{"compound": "Zr2Ni", "space_group": "I4/mcm, no. 140", "system": "with +1.2% equibiaxial strain applied parallel to (001)", "method": "DFT (LDA)", "lattice constant a [Å]": 6.444, "c [Å]": 5.025, "expt.": "unstrained Zr2Ni (CuAl2 type, I4/mcm): a = 6.49, c = 5.27 Å"}
{"compound": "ZrMoN2", "space_group": "P-6, no. 174", "method": "DFT (PBEsol)", "remark": "doubtful", "near-Fermi-level density of states (DOS, window half-width ≈ 0.4 eV) [states/eV per atom]": 0.275}
{"compound": "InAl4Sb5", "space_group": "Cm, no. 8", "system": "tin at the aluminum position (SnAl) (site 3 of 4), on 1 of 12 sublattice sites", "method": "DFT (PBEsol)", "lattice constant a [Å]": 7.725, "b lattice parameter [Å]": 4.459, "c [Å]": 18.16, "average distance from the impurity site to the 4 nearest atoms [Å]": 2.869, "ΔV/V (per-atom volumes) [%]": 2.145}
{"compound": "Cd2HgTe3", "space_group": "P3m1", "system": "Tl substituting for Hg, 1 in 4", "method": "hybrid DFT (HSE06)", "remark": "doubtful", "total magnetic moment per cell [Bohr magnetons]": 0.500, "maximum atom-resolved spin moment [Bohr magnetons]": 0.102}
{"compound": "Bi2O2Se(101) slab", "space_group": "I4/mmm, no. 139", "system": "t_film = 3.7 Å", "method": "DFT (LDA)", "EA [eV]": 3.6}
{"compound": "InLiO", "space_group": "P4/mmm", "system": "(110) surface, 6.2 Å film", "method": "MACE-MPA-0 (machine-learned potential)", "surface energy γ [J/m2]": 0.6}
{"compound": "WMoS4", "space_group": "Pmmn", "system": "sheet, 1 layer", "method": "rev-vdW-DF2", "average electron effective mass [m0]": 0.43}
{"compound": "HfZr4N5", "space_group": "Immm, no. 71", "method": "WC", "near-Fermi-level density of states (DOS, window half-width ≈ 0.4 eV) [states/eV per atom]": 0.311}